Simulation summary

* Al4SeS3 (Pm): DFT-PBE hole conductivity effective mass (directional harmonic mean) 0.883 m_0
* Zn2SnGeO6 (R3), +1.5% biaxial strain in the (0001) plane, other dimensions held: DFT-PBE (remark: doubtful) hole conductivity effective mass (directional harmonic mean) 2.833 m_0
* LiGe2N3 (Cmc21, #36): DFT-PBEsol hole conductivity effective mass (directional harmonic mean) 0.815 m_0
* Bi2STe2 (R3m, #160): PBE+D3(BJ) hole conductivity effective mass (directional harmonic mean) 0.157 m_0